DFT results

Within r2SCAN+rVV10, Nb2MnS6 (C2/m, No. 12) (for T = 300 K) is found to have a median speed of heat-carrying phonons along the highest-κ direction of 2.8 km/s and a median heat-carrier lifetime in the most thermally conductive direction of 16 ps.

Within DFT-r2SCAN, KYbSiS4 (P21) is found to have a Si rms displacement from equilibrium along a, ⟨u_a²⟩^(1/2), at 298 K of 0.093 angstrom, a r.m.s. amplitude of vibration of silicon parallel to the b axis at 298 K of 0.101 angstrom, a root-mean-square displacement of silicon along the c axis at 298 K of 0.107 angstrom, a S rms displacement from equilibrium along a, ⟨u_a²⟩^(1/2), at 298 K of 0.108 angstrom, a r.m.s. amplitude of vibration of sulfur parallel to the b axis at 298 K of 0.119 angstrom and a root-mean-square displacement of sulfur along the c axis at 298 K of 0.118 angstrom.

Negative charge carriers (e⁻) in Cr4BiAgO14 (I4, No. 79) was studied in HSE06 with spin–orbit coupling (remark: The electrons are so heavy that they may hop rather than move in bands, which the calculation assumes), where its maximum PF/τ at 300 K equals 5.1 ×10¹⁰ W/(m K² s), its maximum PF/τ at 600 K equals 6.0 ×10¹⁰ W/(m K² s) and its maximum PF/τ at 900 K equals 6.6 ×10¹⁰ W/(m K² s).

Within DFT-r2SCAN, Ni2ZrSb (P63/mmc) is found to have a vibrational Helmholtz energy A_vib at 50 K of 29 meV/atom, a vibrational Helmholtz energy A_vib at 100 K of 25 meV/atom, a vibrational Helmholtz energy A_vib at 200 K of 6 meV/atom, a vibrational Helmholtz energy A_vib at 298 K of -25 meV/atom, a vibrational Helmholtz energy A_vib at 600 K of -162 meV/atom and a vibrational Helmholtz energy A_vib at 1000 K of -403 meV/atom.

HfNI (hafnium nitride iodide) (R-3m, No. 166) (for T = 600 K) was studied in r2SCAN+rVV10, where its median MFP of heat-carrying phonons equals 23 nm, its κ-weighted median phonon speed equals 2.3 km/s and its median phonon lifetime (heat-carrying modes) equals 9.3 ps.

dravite tourmaline NaMg3Al6Si6O31B3H4 was studied in DFT-r2SCAN, where its ordinary index of refraction no (E ⊥ c) equals 1.627 and its refractive index for polarisation parallel to the c-axis equals 1.606. Experimentally, it has a refractive index of 1.634 (dravite, at 589 nm, in the basal plane) and a refractive index of 1.611 (dravite, at 589 nm, along c).

Within HSE06 with spin–orbit coupling, hole transport in In2Zn2S5 (R3m, No. 160) is found to have a Seebeck coefficient α for a doping density of 1e+18/cm³ at 900 K of 448 μV/K, a Seebeck coefficient α for a doping density of 1e+19/cm³ at 900 K of 444 μV/K, a Seebeck coefficient α for a doping density of 1e+20/cm³ at 900 K of 249 μV/K and a Seebeck coefficient α for a doping density of 1e+21/cm³ at 900 K of 61 μV/K.

Within DFT-r2SCAN, bradleyite (Na3MgCO7P) (for T = 300 K) is found to have a wavenumber below which vibrational modes carry 50% of the heat current of 63 cm-1 and a wavenumber below which vibrational modes carry 90% of the heat current of 207 cm-1.

Within DFT-r2SCAN, ZnCuF4 (C2/c, No. 15) is found to have an averaged Cu self-IFC of 243 N/m, an averaged Zn self-IFC of 171 N/m and an averaged F self-IFC of 124 N/m.

Within r2SCAN+U, SrCo2P2O8 (P-1, No. 2) is found to have a Sr rms displacement from equilibrium along a, ⟨u_a²⟩^(1/2), at 298 K of 0.096 angstrom, a r.m.s. amplitude of vibration of strontium parallel to the b axis at 298 K of 0.093 angstrom, a root-mean-square displacement of strontium along the c axis at 298 K of 0.085 angstrom, a Co rms displacement from equilibrium along a, ⟨u_a²⟩^(1/2), at 298 K of 0.095 angstrom, a r.m.s. amplitude of vibration of cobalt parallel to the b axis at 298 K of 0.091 angstrom and a root-mean-square displacement of cobalt along the c axis at 298 K of 0.093 angstrom.

Al2BaTe4 (I422, No. 97) was studied in r2SCAN+rVV10 and r2SCAN, where its C11 equals 40.1 GPa, its C12 equals 17.5 GPa, its C13 equals 16.7 GPa, its C33 equals 66.9 GPa, its C44 equals 20.0 GPa and its C66 equals 15.0 GPa.

Within DFT-r2SCAN, La6Ge2RuS14 (P3) is found to have a position of the strongest infrared absorption band of 258 cm-1, an integrated molar absorption coefficient of the strongest IR band of 1436 km/mol, a sum of infrared (IR) band intensities of 9243 km/mol and a wavenumber of the highest-lying longitudinal polar phonon of 435 cm-1.

Within r2SCAN with spin–orbit coupling, electrons in In4As3P (Pmm2) (remark: The undoped crystal's own electrons and holes change the coefficient by 10 μV/K or more up to 10¹⁸ per cm³ at 900 K, and the second set's often at heavier doping and lower temperature too. Those values hang on the gap, and on giving electrons and holes the same relaxation time. r2SCAN usually makes a gap too narrow. HSE06 gives these bands a gap of 0.59 eV) is found to have a maximum S²σ/τ at 900 K for abs(S) ≥ 100 μV/K of 3.4 ×10¹⁰ W/(m K² s).

cotunnite-type thorium(IV) sulfide (for T = 600 K) was studied in DFT-r2SCAN, where its lattice thermal conductivity κL in the a direction equals 1.4 W/m-K, its κ_lat (b axis) equals 1.3 W/m-K and its κL along c equals 1.1 W/m-K.

Zn3TeS2 (Cc, No. 9) (for T = 600 K) was studied in DFT-r2SCAN, where its lattice thermal conductivity κL in the a direction equals 6.2 W/m-K, its κ_lat (b axis) equals 5.4 W/m-K and its κL along c equals 6.0 W/m-K.

CuBa2TeO6 (P-1, No. 2) was studied in DFT-r2SCAN, where its averaged Ba self-IFC equals 95 N/m, its averaged Cu self-IFC equals 178 N/m, its averaged Te self-IFC equals 701 N/m and its averaged O self-IFC equals 178 N/m.